Calculated properties

## GeSi11 (#115), (001) in-plane biaxial strain of +3.6%, no out-of-plane cell relaxation
DFT-r2SCAN results
computed Eg (direct): 0.568 eV

## SrOs4Sb12 (Im-3)
PET-OMAD-S (machine-learned potential) results
V/N: 23.9 A^3/atom

## vanadium(II) selenide (#194)
DFT (LDA) results
remark: not the ground state
magnetization M: 1.02 μ_B/atom

## BiCaS2F (#129)
PBE+D3(BJ) results
computed Eg (direct): 0.807 eV

## GaAl4PAs4 (R3m), -2% biaxial strain in the (0001) plane
PET-OMat-S+D3(BJ) (machine-learned potential) results
V/N: 21.6 A^3/atom

## hcp Ag (P63/mmc)
DFT-PBE results
remark: without LO-TO splitting
maximum zone-center phonon frequency (no LO-TO splitting): 159 cm⁻¹

## AlAgRhRu (#216)
SevenNet-0 (machine-learned potential) results
V/N: 15.0 A^3/atom

## Ge2Sb2S5, freestanding sheet
WC results
VBM depth below vacuum: 5.53 eV

## SrAl2TiO6 (R32), at 2.5 GPa
rigid-ion Morse (force field) results
V/N: 10.4 A^3/atom

## Sr2Tl2NP (Pmmm)
DFT-r2SCAN results
DOS near EF (about ±0.2 eV): 0.458 states/eV per atom

## Cu3PSb (#25)
PET-MAD-S 1.6 (machine-learned potential) results
remark: doubtful: it relaxed to a cell whose proportions differ from the given one's by over 8%
lowest optical-branch frequency at the BZ center (negative for an imaginary mode): 78.77 cm⁻¹

## LiPtGa2 (Fm-3m)
DFT-PBEsol results
lowest optical-branch frequency at the BZ center (negative for an imaginary mode): 136.6 cm⁻¹